We ran HSE06 + spin-orbit coupling on SrGaGeH (P3m1) and found that its equilibrium electron-hole pair density of the undoped crystal at 600 K is 3.4e+15 cm⁻³ and its equilibrium electron-hole pair density of the undoped crystal at 900 K is 1.6e+17 cm⁻³. When BaCaMgTe$_{3}$ (Cmcm) is calculated with r²SCAN + spin-orbit coupling, the equilibrium electron-hole pair density of the undoped crystal at 900 K is 1.9e+15 cm⁻³. When B2 ZrRu (Pm-3m) is calculated with HSE06 + spin-orbit coupling, the equilibrium electron-hole pair density of the undoped crystal at 300 K is 2.6e+21 cm⁻³, the equilibrium electron-hole pair density of the undoped crystal at 600 K is 2.6e+21 cm⁻³ and the equilibrium electron-hole pair density of the undoped crystal at 900 K is 2.6e+21 cm⁻³. We ran r²SCAN + spin-orbit coupling on CuAu-type CuInTe$_{2}$ (remark: The undoped crystal's own electrons and holes change the coefficient by 10 μV/K or more up to 10¹⁸ per cm³ at 300 K, up to 10¹⁹ at 600 K and up to 10²⁰ at 900 K, and the second set's often at heavier doping and lower temperature too. Those values, of which some even have their sign reversed, hang on the gap, and on giving electrons and holes the same relaxation time. r2SCAN usually makes a gap too narrow. HSE06 gives these bands a gap of 0.63 eV) and found that its equilibrium electron-hole pair density of the undoped crystal at 300 K is 8.6e+16 cm⁻³, its equilibrium electron-hole pair density of the undoped crystal at 600 K is 2.4e+18 cm⁻³ and its equilibrium electron-hole pair density of the undoped crystal at 900 K is 1e+19 cm⁻³.